First-principles data

ordered SnS<sub>1.5</sub>Se<sub>0.5</sub> in P2/m was studied in PBEsol+D3 (remark: doubtful: it includes the strain energy of another functional's geometry), where its energy relative to the P21/m order equals 0.722 meV/atom. Within PET-OMAD-S (machine-learned potential), ZrTa2C3 in C2/m is found to have an energy relative to the P21/m order of 0.602 meV/atom. ordered PtS<sub>0.5</sub>Se<sub>1.5</sub> in P2/m was studied in PBE (remark: doubtful: it includes the strain energy of another functional's geometry), where its energy relative to the P21/m order equals 1.422 meV/atom.